Calculated properties

La2Cd2PSbO2 (P4mm), F substituting for O, 1 in 8; r2SCAN; cell parameter a: 4.284 Å; c-axis lattice parameter: 9.358 Å; average distance from the dopant site to its 4 nearest neighbors: 2.548 Å; volume change per atom: -0.230 %
NbRhNi2 (Pmmn), Ru substituting for Rh, 1 in 8; HSE06; energy of substitution: 0.54 eV
orthorhombic Ba2In7Al (C222), lead substitutional on indium (Pb_In) (site 1 of 5), sublattice concentration 1/21; PBEsol; electronic DOS in a window of about ±0.4 eV centered on the Fermi energy: 0.323 states/eV per atom
Cs2CaCd2O4 (C2/m), S substituting for O (6-fold site), 1 in 12; PBEsol; energy of substitution: 1.25 eV
monoclinic Pt3Cu7 (010) surface (C2/m), 5.6 Å thick layer; r2SCAN; surface formation energy: 1.92 J/m²
monoclinic In4Al4As3Sb5 (Cm), neutral aluminum-site vacancy (V_Al) (next to 2 As and 2 Sb), supercell of 32 atoms; TASK; calculated largest energy gap near the Fermi level: 0.896 eV; calculated gap between the highest occupied and lowest unoccupied levels: 0.000 eV
α-dicobalt silicide (110) surface, 4.4 Å thick layer; PBEsol; net magnetic moment μ: 0.60 μB/atom
trigonal In2Te (0001) surface (P-3m1), 22.1 Å thick layer; r2SCAN; surface formation energy: 0.30 J/m²
orthorhombic Fr4RbBr5 (100) surface (Immm), 10.2 Å thick layer; PBEsol; ionization potential: 5.34 eV
hexagonal Zn4Al3 (P63/m), neutral aluminum on the zinc site (Al_Zn) (next to 3 Al and 9 Zn), 28-atom supercell, Al-rich conditions; r2SCAN; formation energy E_f: 0.23 eV
Hf3CSb (Cmcm), O substituting for C, 1 in 6; PBEsol; electronic DOS in a window of about ±0.4 eV centered on the Fermi energy: 0.393 states/eV per atom
rhombohedral RbGdO2 (R-3m); MS1; maximum local spin moment: 6.821 μ_B